DD-PBE0 on HSE06 geometries gives a substitutional W impurity at the Hf site (W_Hf) in polar orthorhombic HfO2 in Pca2_1, no. 29 (charge -2, spin 1, about C1 symmetry, nucleus: Hf with 7 O at 2.05 to 2.24 Å, 3.39 Å from the atom with the most spin) (remark: this charge is never the stable one; the electron may be partly the host's own) a net spin on the atom (in its Voronoi cell) of 0.006 electrons.
DD-PBE0 on HSE06 geometries predicts that the Se–N complex (Se_Si–N_Si) in Si (charge 0, spin 1/2, about C3v symmetry, nucleus: Si with 4 Si at 2.36 Å, 4.45 Å from the atom with the most spin, mean of 3 alike) (remark: the cell is far too small for this state; sensitive to the k-mesh) has a net spin on the atom (in its Voronoi cell) of 0.003 electrons.
r2SCAN on HSE06 geometries gives a substitutional Sn impurity at the Hf site (Sn_Hf) in HfSiO4 in I4_1/amd, no. 141 (charge +1, spin 1/2, about C1 symmetry, nucleus: Si with 4 O at 1.61 to 1.66 Å, 2.94 Å from the atom with the most spin) a net spin on the atom (in its Voronoi cell) of -0.005 electrons.
DD-PBE0 on HSE06 geometries gives the Cl–Al complex (Cl_C–Al_Si) in 4H-SiC in P6_3mc, no. 186 (4H polytype, charge -1, spin 1/2, on the hexagonal site of C and the quasi-cubic site of Si, about C1 symmetry, nucleus: Si with 4 C at 1.88 to 1.90 Å and 1 Si at 2.63 Å, 2.63 Å from the atom with the most spin) a net spin on the atom (in its Voronoi cell) of 0.057 electrons.
HSE06 hybrid DFT predicts that a substitutional Bi impurity at the La site (Bi_La) in hexagonal La2O3 in P-3m1, no. 164 (charge +1, spin 1/2, about C3v symmetry, nucleus: La with 7 O at 2.35 to 2.74 Å, 3.58 Å from the atom with the most spin, mean of 3 alike) (remark: this charge is never the stable one) has a net spin on the atom (in its Voronoi cell) of -0.003 electrons and a net d spin on the atom (in its PAW sphere) of -0.001 electrons.
DD-PBE0 on HSE06 geometries gives the F–Mn complex (F_i–Mn_Ga) in GaN (charge +2, spin 1/2, about Cs symmetry, nucleus: Mn with 4 N at 1.56 to 1.90 Å, part of the defect and with the most spin) (remark: may be spin-contaminated) a net spin on the atom (in its Voronoi cell) of 1.479 electrons.
PBEsol on HSE06 geometries predicts that a substitutional Au impurity at the Si site (Au_Si) in zinc-blende SiGe (an ordered alloy, charge +1, spin 1, about C1 symmetry, nucleus: Ge with 3 Si at 2.38 to 2.41 Å and 1 Au at 2.49 Å, 2.49 Å from the atom with the most spin) (remark: the ground state is unsure) has a net spin on the atom (in its Voronoi cell) of 0.169 electrons.
PBEsol on HSE06 geometries predicts that the vacancy–Nb complex (V_O–Nb_Zr) in monoclinic ZrO2 (charge 0, spin 1/2, on the O site with 4 Zr at a mean 2.21 Å, about C1 symmetry, nucleus: Zr with 6 O at 2.03 to 2.31 Å, 3.35 Å from the atom with the most spin) has a net spin on the atom (in its Voronoi cell) of 0.021 electrons.